[DD-RSH-CAM] β-N₄Si₃ [#176], H substitutional on N, 2c site, 3-fold coordinated by silicon, average site–Si distance 1.73 Å: minimum H–Si interatomic distance in charge state -3 = 1.52 Å, H dopant offset from the lattice site at q = -3 = 1.43 Å, minimum H–Si interatomic distance in charge state -4 = 1.53 Å, H dopant offset from the lattice site at q = -4 = 1.41 Å
[r2SCAN] zinc-blende Ge₀.₅Si₀.₅, H substitutional on Ge: minimum H–Si interatomic distance in charge state -2 = 1.49 Å, H dopant offset from the lattice site at q = -2 = 1.21 Å
[HSE06] sinoite (N₂OSi₂), H substitutional on N: minimum H–Si interatomic distance in charge state +2 = 1.66 Å, H dopant offset from the lattice site at q = +2 = 0.35 Å, minimum H–Si interatomic distance in charge state 0 = 1.45 Å, H dopant offset from the lattice site at q = 0 = 1.12 Å, minimum H–Si interatomic distance in charge state -2 = 1.80 Å, H dopant offset from the lattice site at q = -2 = 1.33 Å
[HSE06] 4H-SiC [P63mc], H on C's site, on the 2a site with 4 Si neighbours at a mean 1.89 Å: minimum H–Si interatomic distance in charge state +3 = 1.97 Å, H dopant offset from the lattice site at q = +3 = 0.24 Å, minimum H–Si interatomic distance in charge state +1 = 1.64 Å, H dopant offset from the lattice site at q = +1 = 1.03 Å, minimum H–Si interatomic distance in charge state 0 = 1.62 Å, H dopant offset from the lattice site at q = 0 = 0.93 Å